tetragonal Pt5AuIn2 in I4/mmm, tetragonal was studied in optB88-vdW, where its volume equals 17 Å³ per atom.